Computed values

Pt$_3$La$_2$Si$_5$ (space group Ibam, no. 72) was studied in phonons alone in r²SCAN, at 300 K, where its electronic mean free path ℓ at T = 300 K calculated with r²SCAN equals 7.4 nm.
InPt$_2$Y (space group P6$_3$/mmc, no. 194) was studied in phonons alone in r²SCAN, at 300 K, where its electronic mean free path ℓ at T = 300 K calculated with r²SCAN equals 6.9 nm.
Pd$_{13}$Te$_3$ (space group Fd$\bar{3}$m, no. 227) was studied in phonons alone in r²SCAN, at 300 K, where its electronic mean free path ℓ at T = 300 K calculated with r²SCAN equals 3.6 nm.
Pd$_7$Ca$_3$Si$_4$ (space group C2/m, no. 12) was studied in phonons alone in r²SCAN, at 300 K, where its electronic mean free path ℓ at T = 300 K calculated with r²SCAN equals 5.2 nm.
Y4P3Se (space group I4/mmm) was studied in phonons alone in r²SCAN, at 300 K, where its electronic mean free path ℓ at T = 300 K calculated with r²SCAN equals 16.4 nm.
RuZn5 (space group Immm) was studied in phonons alone in r²SCAN, at 300 K, where its electronic mean free path ℓ at T = 300 K calculated with r²SCAN equals 7.3 nm.
PtNi$_3$Si$_4$ (space group P2$_1$/m, no. 11) was studied in phonons alone in r²SCAN, at 300 K, where its electronic mean free path ℓ at T = 300 K calculated with r²SCAN equals 9.5 nm.
LaRhSn (space group P-62m) was studied in phonons alone in r²SCAN, at 300 K, where its electronic mean free path ℓ at T = 300 K calculated with r²SCAN equals 2.3 nm.
Within phonons alone in r²SCAN, at 300 K, Sc$_5$Ge$_3$ (space group P6$_3$/mcm, no. 193) is found to have an electronic mean free path ℓ at T = 300 K calculated with r²SCAN of 4.5 nm.
Within phonons alone in r²SCAN, at 300 K, Mo$_4$N$_3$ (space group Imm2, no. 44) is found to have an electronic mean free path ℓ at T = 300 K calculated with r²SCAN of 2.8 nm.
V$_3$GeC (space group Cmcm, no. 63) was studied in phonons alone in r²SCAN, at 300 K, where its electronic mean free path ℓ at T = 300 K calculated with r²SCAN equals 3.1 nm.
NbGeSb (space group P4/nmm, no. 129) was studied in phonons alone in r²SCAN, at 300 K, where its electronic mean free path ℓ at T = 300 K calculated with r²SCAN equals 13.4 nm.
Within phonons alone in r²SCAN, at 300 K, Ti$_6$ON$_5$ (space group C2/m, no. 12) is found to have an electronic mean free path ℓ at T = 300 K calculated with r²SCAN of 2.7 nm.
Within phonons alone in r²SCAN, at 300 K, AlAgPd$_2$ (space group P4/mmm, no. 123) is found to have an electronic mean free path ℓ at T = 300 K calculated with r²SCAN of 25.5 nm.
GaPt$_3$B (space group R32, no. 155) was studied in phonons alone in r²SCAN, at 300 K, where its electronic mean free path ℓ at T = 300 K calculated with r²SCAN equals 5.3 nm.
Within phonons alone in r²SCAN, at 300 K, Sn$_2$Ba$_3$N$_2$ (space group P2$_1$/m, no. 11) is found to have an electronic mean free path ℓ at T = 300 K calculated with r²SCAN of 11.0 nm.
Within phonons alone in r²SCAN, at 300 K, Ti$_2$ScN$_2$ (space group R$\bar{3}$m, no. 166) is found to have an electronic mean free path ℓ at T = 300 K calculated with r²SCAN of 5.1 nm.
Mo$_2$Ta$_2$C$_3$ (space group R$\bar{3}$m, no. 166) was studied in phonons alone in r²SCAN, at 300 K, where its electronic mean free path ℓ at T = 300 K calculated with r²SCAN equals 5.4 nm.
AlCu$_3$Ca$_2$Ge$_4$ (space group C222, no. 21) was studied in phonons alone in r²SCAN, at 300 K, where its electronic mean free path ℓ at T = 300 K calculated with r²SCAN equals 16.5 nm.
Within phonons alone in r²SCAN, at 300 K, Zn$_3$MgSc$_2$ (space group P$\bar{3}$m1, no. 164) is found to have an electronic mean free path ℓ at T = 300 K calculated with r²SCAN of 5.7 nm.
Within phonons alone in r²SCAN, at 300 K, Cu$_2$PtSc (space group Pmmn, no. 59) is found to have an electronic mean free path ℓ at T = 300 K calculated with r²SCAN of 9.0 nm.
Ti$_4$CN$_3$ (space group R$\bar{3}$m, no. 166) was studied in phonons alone in r²SCAN, at 300 K, where its electronic mean free path ℓ at T = 300 K calculated with r²SCAN equals 5.0 nm.
Al$_3$ZnMg$_2$ (space group P6$_3$/mmc, no. 194) was studied in phonons alone in r²SCAN, at 300 K, where its electronic mean free path ℓ at T = 300 K calculated with r²SCAN equals 10.0 nm.
Cd$_5$Ag$_5$Mg$_2$ (space group C2/m, no. 12) was studied in phonons alone in r²SCAN, at 300 K, where its electronic mean free path ℓ at T = 300 K calculated with r²SCAN equals 21.2 nm.